Computed values

formula & symmetry & case & functional & remark & result \\
\hline
AlIr$_{4}$Nb$_{2}$Ti & R$\bar{3}$m & - & PBEsol+DMFT & - & max. long-lived d moment (PM state) 0.141 μB; largest instantaneous d-shell moment m$_{inst}$ 1.692 μB; QP mass enhancement 1.075 \\
Mn2Rh3Sb & P-3m1 & -1.5% biaxial strain in the (0001) plane & PBEsol+DMFT & - & max. long-lived d moment (PM state) 3.921 μB; largest instantaneous d-shell moment m$_{inst}$ 4.021 μB \\
WCr$_{6}$Si & Pm$\bar{3}$ & - & PBEsol+DMFT & - & max. long-lived d moment (PM state) 0.207 μB; largest instantaneous d-shell moment m$_{inst}$ 1.950 μB; QP mass enhancement 1.251 \\
V2WS4Te2 & P3m1 & on the lattice of Ta2WS4Te2 & PBEsol+DMFT & - & max. long-lived d moment (PM state) 0.640 μB; largest instantaneous d-shell moment m$_{inst}$ 1.864 μB; QP mass enhancement 1.561 \\
FeRh$_{5}$ & P4/mmm & - & PBEsol+DMFT & - & max. long-lived d moment (PM state) 2.040 μB; largest instantaneous d-shell moment m$_{inst}$ 2.551 μB \\
Co2PtCu & P4mm & - & PBEsol+DMFT & - & max. long-lived d moment (PM state) 1.206 μB; largest instantaneous d-shell moment m$_{inst}$ 1.738 μB; QP mass enhancement 2.855 \\
HfMnCoRh & F-43m & +1% uniaxial strain along [001], other dimensions held & PBEsol+DMFT & - & max. long-lived d moment (PM state) 3.862 μB; largest instantaneous d-shell moment m$_{inst}$ 3.973 μB \\
ordered Hf$_{0.5}$Zr$_{0.5}$Co$_{2}$ & P$\bar{3}$m1 & - & PBEsol+DMFT & - & max. long-lived d moment (PM state) 0.322 μB; largest instantaneous d-shell moment m$_{inst}$ 1.502 μB; QP mass enhancement 1.520 \\
Ir2CoAl4 & P4/mmm & on the lattice of Cu2CoAl4 & PBEsol+DMFT & - & max. long-lived d moment (PM state) 0.286 μB; largest instantaneous d-shell moment m$_{inst}$ 1.359 μB; QP mass enhancement 1.276 \\
BaCoZn3 & Pm-3m & - & PBEsol+DMFT & - & max. long-lived d moment (PM state) 0.109 μB; largest instantaneous d-shell moment m$_{inst}$ 1.275 μB; QP mass enhancement 1.158 \\
InRhMg$_{2}$ & Cmcm & - & PBEsol+DMFT & - & max. long-lived d moment (PM state) 0.042 μB; largest instantaneous d-shell moment m$_{inst}$ 1.032 μB; QP mass enhancement 1.057 \\
Au4CoSn2S7 & C2 & - & PBEsol+DMFT & not the ground state & max. long-lived d moment (PM state) 2.810 μB; largest instantaneous d-shell moment m$_{inst}$ 2.856 μB \\